Calculated properties

Task: estimate the r2SCAN+rVV10 result for the (01-15) surface of Ca1 Co2 Ge1 O6 (space group R-3, rhombohedral) (nonmagnetic calculation).
Answer: surface formation energy 1.78 J/m^2

Q: What does DFT-r2SCAN give for Ga10 Li1 Mg1 O16 (space group C222_1, orthorhombic) (wavelength: 633, thickness: 10)?
A: The a* is -5, the CIE b* is -12, the CIELAB chroma is 13, the solar absorption efficiency of a flat surface is 71 %, the luminous transmittance in daylight (10 nm film) is 98 % and the width of the photon-energy range with indefinite permittivity is 0.00 eV.

Q: What does DFT-r2SCAN give for the (210) surface of KTaO3 (space group Pm-3m)?
A: The surface formation energy is 1.19 J/m^2.

Task: estimate the DFT-r2SCAN result for F1 N3 Ti3 (space group P4/mmm, tetragonal).
Answer: magnetic moment 0.00 Bohr magnetons per atom

Task: estimate the DFT-r2SCAN result for Ca6 Cu1 N1 Sn2 (space group Fm-3m, cubic).
Answer: bulk modulus B 43 GPa

Task: estimate the DFT-r2SCAN result for the (211) surface of Mo1 Si1 Tc2 (space group P4_2/mmc, tetragonal).
Answer: workfunction 4.37 eV

Q: What does a model fitted to full electron-phonon transport (PBEsol, on bands fitted to HSE06's, with spin-orbit coupling) give for C2 Ge1 Si1 (space group Pmc2_1, orthorhombic) (carriers: holes)?
A: The optimised power factor S²σ for hole doping (directional mean, model calibrated on full matrix elements) is 28 μW/(cm K²).

Task: estimate the HSEsol result for Ba1 Hf1 Te4 Tl2 (space group I-42m, tetragonal).
Answer: calculated band-gap energy 1.73 eV

Task: estimate the TASK result for Al1 Br6 Sc1 (space group R3, rhombohedral).
Answer: calculated E_g^dir − E_g (TASK) 0.06 eV

Task: estimate the DFT-r2SCAN result for N3 Sc1 Zr2 (space group Pnnm, orthorhombic).
Answer: bulk modulus B 245 GPa

Q: What does DFT-HSE06 give for Ag2NOF7 (space group P21)?
A: The calculated band-gap energy is 2.69 eV.

Q: What does DFT-r2SCAN give for Bi2 F2 La1 S4 Sr1 (space group P4mm, tetragonal)?
A: The magnetic moment is 0.00 Bohr magnetons per atom.